Computed values

We ran RS-DDH on cubic F6 Pb1 Rb1 Rh1 [F-43m, no. 216] and found that its computed smallest direct gap is 5.466 eV.